First-principles data

LDA run on Sr2In2O5 (I-42m) finished: CBM effective mass = 0.29 m_0